{"compound": "a-SiO2 (4.1 OH/nm²)", "system": "reaction [C2H3O2]* + AlMe2(OiPr) → Me* + [C2H3O2]AlMe(OiPr) (AlMe2(OiPr) = isopropoxodimethylaluminium) at a full inhibitor layer of acetic acid (bound by AcOH + OH* → C2H3O2* + H2O; 3.4 per nm²), less one molecule per cell,, 1.45 nm² cell, gas at 10 Pa", "method": "transition-state theory on rev-vdW-DF2//r2SCAN+rVV10", "remark": "not checked against measurements; a higher saddle may lie on the way; an unconfirmed saddle; one patch of a glass that a learned potential made; the slab has a lower form; with estimated vibrations", "log10 of the net rate per site in s⁻¹, ignoring competing reactions (150 °C)": -7.4, "log10 of the net rate per site in s⁻¹, ignoring competing reactions (250 °C)": -6.5, "log10 of the net rate per site in s⁻¹, ignoring competing reactions (350 °C)": -6.0}